First-principles data

Task: estimate the r2SCAN result for ordered Ba₁.₇₅Sr₀.₂₅PbTiO₆ (space group #215) (partner: Ag(001)).
Answer: r2SCAN work of adhesion to Ag(001) 1.15 J/m² and ratio of work of adhesion to work of cohesion for the interface with Ag(001) (DFT-r2SCAN) 0.58